Q: What does HSE06 give for the orthorhombic NaNiO2(010) surface (Pmmn, orthorhombic) (9.0 Å film)?
A: The electron affinity is 4.13 eV.

Task: estimate the GGA-PBEsol result for the (001) surface of tetragonal YNbO4 (I41/a) (13.6 Å film).
Answer: electron affinity 3.58 eV

Q: What does r²SCAN give for the hexagonal V3Se4(0001) surface (P6_3/m, hexagonal) (8.3 Å film)?
A: The electron affinity is 4.68 eV.

Task: estimate the HSE06 result for the monoclinic TiGeO4(001) surface (P2_1/c, monoclinic) (4.9 Å film).
Answer: electron affinity 4.08 eV

Q: What does HSE12 give for the monoclinic KNaZnO2(001) surface (C2/c, monoclinic) (4.4 Å film)?
A: The electron affinity is 1.38 eV.

Task: estimate the r2SCAN+SOC result for the rhombohedral YInSe2(11-20) surface (R3m, rhombohedral) (4.0 Å film).
Answer: electron affinity 3.15 eV

Q: What does HSE03+SOC give for the perovskite YGaO3(001) surface (10.5 Å film)?
A: The electron affinity is 2.83 eV.

Task: estimate the GGA-PBEsol result for the (100) surface of In2GaAl2As5 (C2) (9.2 Å film).
Answer: electron affinity 3.97 eV

Q: What does EV93 give for the (11-20) surface of LiBeAs (P63mc) (5.8 Å film)?
A: The electron affinity is 3.52 eV.

Q: What does GGA-PBEsol give for the (110) surface of K2MnHgCl6 (P-1) (14.4 Å film) (remark: not the ground state)?
A: The electron affinity is 4.18 eV.

Task: estimate the HSE06 result for the trigonal KAsSeO6(11-20) surface (P312, trigonal) (9.7 Å film).
Answer: electron affinity 4.16 eV

Q: What does BEEF-vdW give for the orthorhombic MgZnO2(100) surface (Pna2_1, orthorhombic) (14.1 Å film)?
A: The electron affinity is 3.76 eV.

Task: estimate the HSE06 result for a (11-20) thin film of CsReCl6 (about 14 Å thick (on the ordered crystal's own axes)) (remark: doubtful).
Answer: electron affinity 6.23 eV

Task: estimate the MS0 result for the tetragonal Mg5Se4Te(100) surface (I-4m2, tetragonal) (6.4 Å film).
Answer: electron affinity 2.85 eV

Task: estimate the HSE06 result for the orthorhombic LiInS2(100) surface (Pna2_1, orthorhombic) (10.3 Å film).
Answer: electron affinity 3.82 eV

Q: What does r2SCAN+D3(BJ) give for a sheet of SiTe (Cmc21) (2 layers)?
A: The electron affinity is 3.87 eV.

Q: What does HSE12s give for the monoclinic Fe5O8(100) surface (C2/m, monoclinic) (9.5 Å film) (remark: doubtful: this k-mesh is coarse for a metal)?
A: The electron affinity is 3.04 eV.

Task: estimate the HSE06 result for the hexagonal Zr2N2Te(11-20) surface (P6_3/mmc, hexagonal) (5.5 Å film).
Answer: electron affinity 4.67 eV

Task: estimate the GGA-PBEsol result for a two-dimensional structure of AcFBrI (remark: doubtful).
Answer: electron affinity 3.06 eV

Task: estimate the HSE06 result for the monoclinic KAs2(110) surface (C2/m, monoclinic) (13.7 Å film).
Answer: electron affinity 3.08 eV

Q: What does HISS give for the (010) surface of SrO2 (Immm) (10.9 Å film)?
A: The electron affinity is 1.35 eV.

Q: What does LAK give for the rhombohedral ScGaN2(10-10) surface (R-3m, rhombohedral) (5.4 Å film)?
A: The electron affinity is 2.51 eV.

Task: estimate the MVS result for the orthorhombic LiSrBi(100) surface (Pnma, orthorhombic) (8.1 Å film).
Answer: electron affinity 2.86 eV

Task: estimate the BEEF-vdW result for the rhombohedral Ga2Al2N3P(11-20) surface (R3m, rhombohedral) (8.2 Å film).
Answer: electron affinity 4.12 eV